Computed values

Formula, Space group, Method, Average volume per atom [Å³/atom]
tantalum sulfide (Ta2S5), #139, PBEsol, 33.2